DFT results

- GaAg$_2$Ca$_2$ [No. 71]: r2SCAN field gradient Vzz (Ca) 0.94 ×10²¹ V/m², field gradient's asymmetry (Ca) 0.74, quadrupole coupling size (Ca) 0.927 MHz, highest NQR line (Ca) 0.187 MHz, field gradient Vzz (Ag) 13.9 ×10²¹ V/m², field gradient's asymmetry (Ag) 0.25
- V3MoFe2 [Cmmm]: r2SCAN field gradient Vzz (Mo) 2.26 ×10²¹ V/m², field gradient's asymmetry (Mo) 0.10, quadrupole coupling size (Mo) 1.20 MHz, highest NQR line (Mo) 0.359 MHz
- K$_2$BiWO$_8$P [No. 73]: r2SCAN field gradient Vzz (K) -2.89 ×10²¹ V/m², field gradient's asymmetry (K) 0.40, quadrupole coupling size (K) 4.22 MHz, highest NQR line (K) 2.16 MHz, field gradient Vzz (Bi) 4.54 ×10²¹ V/m², field gradient's asymmetry (Bi) 0.04
- TiYCsSe$_4$ [No. 11]: r2SCAN+rVV10 field gradient Vzz (Cs) -5.00 ×10²¹ V/m², field gradient's asymmetry (Cs) 0.90, quadrupole coupling size (Cs) 0.415 MHz, highest NQR line (Cs) 0.081 MHz, field gradient Vzz (Y) 6.02 ×10²¹ V/m², field gradient's asymmetry (Y) 0.86
- Mg2Au9 [C2/m]: r2SCAN field gradient Vzz (Mg) -0.07 ×10²¹ V/m², field gradient's asymmetry (Mg) 0.55, quadrupole coupling size (Mg) 0.354 MHz, highest NQR line (Mg) 0.101 MHz
- MnCaBaS$_3$ [No. 62]: r2SCAN field gradient Vzz (Ba) 9.30 ×10²¹ V/m², field gradient's asymmetry (Ba) 0.85, quadrupole coupling size (Ba) 53.1 MHz, highest NQR line (Ba) 29.5 MHz, field gradient Vzz (Ca) -0.65 ×10²¹ V/m², field gradient's asymmetry (Ca) 0.29
- Sc3PdAu2In3 [P-62m]: r2SCAN field gradient Vzz (Sc) -0.90 ×10²¹ V/m², field gradient's asymmetry (Sc) 0.75, quadrupole coupling size (Sc) 4.80 MHz, highest NQR line (Sc) 0.966 MHz, field gradient Vzz (Pd) 7.52 ×10²¹ V/m², field gradient's asymmetry (Pd) 0.00
- AlGaCuZr [No. 47]: r2SCAN field gradient Vzz (Al) 2.80 ×10²¹ V/m², field gradient's asymmetry (Al) 0.41, quadrupole coupling size (Al) 9.92 MHz, highest NQR line (Al) 2.88 MHz
- OsTlNaF$_6$ [No. 149]: r2SCAN field gradient Vzz (Na) 0.77 ×10²¹ V/m², field gradient's asymmetry (Na) 0.04, quadrupole coupling size (Na) 1.93 MHz, highest NQR line (Na) 0.967 MHz, field gradient Vzz (Tl) -4.60 ×10²¹ V/m², field gradient's asymmetry (Tl) 0.02
- CrFeMgO$_4$ [No. 91]: r2SCAN+U field gradient Vzz (Mg) 0.042 ×10²¹ V/m², field gradient's asymmetry (Mg) 0.72, quadrupole coupling size (Mg) 0.203 MHz, highest NQR line (Mg) 0.056 MHz, field gradient Vzz (Fe) -1.43 ×10²¹ V/m², field gradient's asymmetry (Fe) 0.26
- Cu$_3$LaSr [No. 63]: r2SCAN field gradient Vzz (Sr) 0.32 ×10²¹ V/m², field gradient's asymmetry (Sr) 1, quadrupole coupling size (Sr) 2.37 MHz, highest NQR line (Sr) 0.361 MHz, field gradient Vzz (La) -2.41 ×10²¹ V/m², field gradient's asymmetry (La) 0.12
- AlWGe [No. 153]: r2SCAN field gradient Vzz (W) -12.9 ×10²¹ V/m², field gradient's asymmetry (W) 0.04, field gradient Vzz (Al) -2.48 ×10²¹ V/m², field gradient's asymmetry (Al) 0.31, quadrupole coupling size (Al) 8.78 MHz, highest NQR line (Al) 2.59 MHz
- Al$_2$FeMn [No. 123]: r2SCAN field gradient Vzz (Mn) 5.35 ×10²¹ V/m², field gradient's asymmetry (Mn) 0.00, quadrupole coupling size (Mn) 42.7 MHz, highest NQR line (Mn) 12.8 MHz, field gradient Vzz (Fe) 2.38 ×10²¹ V/m², field gradient's asymmetry (Fe) 0.00
- AuSeO4 [P-1]: r2SCAN+rVV10 field gradient Vzz (Se) -9.19 ×10²¹ V/m², field gradient's asymmetry (Se) 0.40
- RuLa$_3$I$_3$ [No. 11]: r2SCAN+rVV10 field gradient Vzz (Ru) 13.6 ×10²¹ V/m², field gradient's asymmetry (Ru) 0.39, quadrupole coupling size (Ru) 151 MHz, highest NQR line (Ru) 44.1 MHz
- Sc4RhPd2In [R-3m]: r2SCAN field gradient Vzz (In) -3.36 ×10²¹ V/m², field gradient's asymmetry (In) 0.00, quadrupole coupling size (In) 62.7 MHz, highest NQR line (In) 10.5 MHz